According to DFT-HSE06, NaLiRhF5 [C2/c] has a calculated bandgap of 3.69 eV.
At the DFT-HSE06 level, K2NiPd3F12 [P1] shows a calculated bandgap of 2.30 eV.
At the DFT-r2SCAN level, Cu2ScS3 [C2/m] shows a calculated bandgap of 0.00 eV.
According to DFT-HSE06, TlMgMnCl5 [C2/c] has a calculated bandgap of 5.24 eV.
According to DFT-HSE06, Ba3Bi5 [Fdd2] has a calculated bandgap of 0.00 eV.
At the DFT-HSE06 level, C6H18Cl2MnN18O4 [P3] shows a calculated bandgap of 5.07 eV.
At the DFT-HSE06 level, CeTm3S6 [P2_1/m] (remark: 4f levels left out) shows a calculated bandgap of 1.81 eV.
At the DFT-r2SCAN level, La3Cu9Zn2 [Immm] shows a calculated bandgap of 0.00 eV.
At the DFT-HSE06 level, RbTaOBr2Cl2 [C2] shows a calculated bandgap of 3.38 eV.
According to DFT-r2SCAN, Ca2SnBiN [P4/mmm] has a calculated bandgap of 0.00 eV.
At the DFT-r2SCAN level, Li4Dy3ScS8 [R-3m] (remark: 4f levels left out) shows a calculated bandgap of 2.12 eV.
At the DFT-HSE06 level, Nb3Sb(PO4)6 [R3] shows a calculated bandgap of 2.78 eV.
At the r2SCAN+rVV10 level, Fr2CrS2 [Ibam] shows a calculated bandgap of 0.81 eV.
At the DFT-r2SCAN level, Ca2BiRhO6 [P21/c] shows a calculated bandgap of 0.52 eV.
At the DFT-HSE06 level, NaEuP3O9 [P-1] shows a calculated bandgap of 2.99 eV.
At the GW (G0W0 from r2SCAN) level, GeRuS [Pmn2_1] shows a calculated bandgap of 1.02 eV.
At the DFT-r2SCAN level, HfNb3 [Immm] shows a calculated bandgap of 0.00 eV.
At the DFT-HSE06 level, ordered PtSb0.5As0.5 [P3m1] shows a calculated bandgap of 0.00 eV.
At the DFT-HSE06 level, KNaY2Cl8 [P2/m] shows a calculated bandgap of 5.57 eV.
At the DFT-HSE06 level, C2H5ClCuO4 [P21/c] shows a calculated bandgap of 3.90 eV.
At the DFT-HSE06 level, Ba2U3S8 [C2/m] shows a calculated bandgap of 2.03 eV.
At the DFT-r2SCAN level, Cs4CaNp3O12 [Im-3m] shows a calculated bandgap of 1.71 eV.
At the DFT-HSE06 level, SbO(SO4) [P-1] shows a calculated bandgap of 3.10 eV.
At the DFT-r2SCAN level, Ru2Ir3Zn [P4/mmm] shows a calculated bandgap of 0.00 eV.
According to DFT-HSE06, BaRe2O8 [P-3m1] has a calculated bandgap of 5.48 eV.
At the DFT-HSE06 level, BaCaGeSe4 [P2_1/m] shows a calculated bandgap of 2.42 eV.
According to DFT-HSE06, C8H11ClCuN2O3S [P-1] has a calculated bandgap of 3.71 eV.
At the DFT-HSE06 level, CaGa2TeO6 [C2/c] shows a calculated bandgap of 4.36 eV.
According to DFT-HSE06, C4H6N8O4 [Fdd2] has a calculated bandgap of 4.53 eV.
According to DFT-HSE06, TlICl2 [P63/mmc] has a calculated bandgap of 2.99 eV.
According to DFT-HSE06, FeSb2O6 [P4_2/mnm] has a calculated bandgap of 0.33 eV.
At the DFT-HSE06 level, normal spinel Mg2TiO4 shows a calculated bandgap of 6.30 eV.